We ran r2SCAN+U+rVV10 on the (110) surface of FeAs2O4 (P42/mbc) and found that its VBM depth below vacuum is 5.8 eV.
We ran r2SCAN+rVV10 on the (10-1) surface of Ca4PrTb3Al4Te16 (#2) (remark: 4f levels left out) and found that its VBM depth below vacuum is 5.3 eV.
When the (100) surface of pyrite FeS2 (Pa-3) (no spin) is calculated with DFT (r2SCAN), the VBM depth below vacuum is 5.2 eV.
We ran DFT (r2SCAN) on the (001) surface of tetragonal thallium(I) fluoride (#129) and found that its VBM depth below vacuum is 5.4 eV.
We ran DFT (r2SCAN) on the (0001) surface of Si2O(BO3)2 (#148) and found that its VBM depth below vacuum is 8.2 eV.
We ran DFT (r2SCAN) on the (11-20) surface of calcium orthovanadate (#167) and found that its VBM depth below vacuum is 5.9 eV.
When the (121) surface of YScS3 (#62) is calculated with DFT (r2SCAN), the VBM depth below vacuum is 6.2 eV.
We ran DFT (r2SCAN) on the (110) surface of GaAlO3 (C2/c) and found that its VBM depth below vacuum is 7.4 eV.
When the (0001) surface of tellurobismuthite (bismuth(III) telluride) is calculated with r2SCAN+D4, the VBM depth below vacuum is 5.7 eV. When Bi2Te3 (R-3m) is measured, the ionisation energy is 5.3 eV (photoemission threshold).
We ran r2SCAN+rVV10 on the (100) surface of Ba2InBi2F (#132) and found that its VBM depth below vacuum is 3.6 eV.
When the (010) surface of KNbTe2 (#8) is calculated with r2SCAN+rVV10, the VBM depth below vacuum is 3.6 eV.
When the (201) surface of PbSn3O8 (#10) is calculated with r2SCAN+rVV10, the VBM depth below vacuum is 7.5 eV.
We ran DFT (r2SCAN) on the (110) surface of niobium dioxide (#14) and found that its VBM depth below vacuum is 4.4 eV.
We ran DFT (r2SCAN) on the (010) surface of Ca7Ta16TeO48 (Cm) and found that its VBM depth below vacuum is 4.9 eV.
We ran DFT (r2SCAN) on the (011) surface of NaHoP4O12 (P21/c) (remark: 4f levels left out) and found that its VBM depth below vacuum is 8.7 eV.
When the (111) surface of aluminum oxide (#15) is calculated with DFT (r2SCAN), the VBM depth below vacuum is 6.2 eV.